La3YC8 in Immm by DFT-HSE06 => formation enthalpy -0.24 eV atom⁻¹
tetragonal HfGeSe4 in I4_1/a by SevenNet-l3i5 (machine-learned potential) (remark: without LO-TO splitting) => highest Γ-point phonon frequency 217 cm^-1
cubic erbium platinum phosphide ErPtP in F-43m by SOGGA11 (remark: without LO-TO splitting) => highest Γ-point phonon frequency 189 cm^-1
monoclinic Mg3Zn3S2Se2Te2 in C2 by mBEEF (remark: doubtful) => directionally averaged hole effective mass (harmonic mean) 0.457 mₑ